Computed values

Crystal	Space group	Case	Functional	Phonon frequency at which cumulative κ_lat reaches 50% of the total [cm⁻¹]	Phonon frequency at which cumulative κ_lat reaches 90% of the total [cm⁻¹]
trigonal P2Pd3S2Se6	P-3m1	evaluated at temperature T = 600 K	r²SCAN+rVV10	25	84